amorphous SiO2 after drying, with 1.4 free OH/nm² and exposed, strained Si centers, C atom (bonded to 3 H and Si; C-Si 1.84 Å) of intact adsorbed SiMe2(NMe2)2, surface coverage 0.69 nm⁻² by PBEsol ΔSCF on r²SCAN+rVV10 geometries (remark: its lab check passed, but had no case like this; one small patch, and a learned potential made the glass; the surface is metastable, as it has a lower form) → carbon 1s ionisation energy referred to the adsorbate-free surface's vacuum level after calibration against a single measured line 290.23 eV